Simulation summary

adsorbate-free GaN(101̄0), etch step *GaBr + HBr(g) → *GaBr-Br + H (on 1 N), where Br is shared with Ga (HBr splitting its H-Br bond; once the site has reacted with 1 HBr), 0.99 nm² cell by HSE06-D3(BJ)//r2SCAN+rVV10 (remark: not checked against measurements; a barrierless path may exist; the molecule first splits at other atoms; the product isn't quite the equation's; the saddle may be that of another motion) => reverse barrier (from an intermediate) 2.53 eV
Si(100)-(2×1), with one Cl on each dimer atom, etch step (*Si)2(*SiCl)SiCl + Cl(g) → (*Si)(*SiCl)SiCl2 + *Si• (Cl• breaking the Si-Si back bond; biaxially strained by -2%), 1.14 nm² cell by HSE06-D3(BJ)//r2SCAN+rVV10 (remark: this method missed its lab check on barriers; a barrierless path may exist; a lower path may exist; its electronic state is in doubt; semilocal DFT tends to lower or remove radicals' barriers; the saddle may be that of another motion) => reverse barrier (from an intermediate) 1.24 eV